Simulation summary

At the RPBE//r2SCAN+rVV10 level, the reaction Y(MeCp)3 → C18H20Y* + H* (by C-H scission, with the H going to the surface's N; Y(MeCp)3 = tris(methylcyclopentadienyl)yttrium) on clean TiN(100) (A = 1.16 nm² per cell) (remark: r2SCAN+rVV10 missed its lab check on barriers) shows an ETS − EIS, with the adsorbed state as initial state (IS) of 1.36 eV and a ΔE‡ relative to the separated reactants of 1.89 eV.